Computed values

CaMg8Ir4 (No. 139) was studied in DFT (r2SCAN), where its Ir quadrupolar coupling magnitude equals 871 MHz and its highest Ir NQR frequency equals 436 MHz.

CaRh2RuO6 (No. 146) was studied in DFT (r2SCAN), where its opposite-spin valence band edge below the VBM equals 0.34 eV and its CBM offset between the two spin channels equals 0.60 eV.

Tl2RuW3O12 (No. 12) was studied in DFT (r2SCAN), where its avg. Bader vol. (Tl) equals 33.0 Å3, its avg. Bader vol. (Ru) equals 10.4 Å3, its avg. Bader vol. (W) equals 8.6 Å3 and its avg. Bader vol. (O) equals 13.9 Å3.

Ba8IrAg2Au (No. 10) was studied in DFT (r2SCAN), where its Vzz at the Au nucleus equals -7.18 ×10²¹ V/m², its η of the EFG at Au equals 0.96, its Au quadrupolar coupling magnitude equals 95.0 MHz and its highest Au NQR frequency equals 54.2 MHz.